Simulation summary

At the r2SCAN+rVV10 level, Ru (single atom) / free-standing 1L h-BN with one V_N (where the adatom comes to rest from above, 2D periodic sheet model with 71 atoms) shows a highest filled level relative to the vacuum (on the atom's side) of -4.53 eV and a lowest empty level relative to the vacuum (on the atom's side) of -3.46 eV.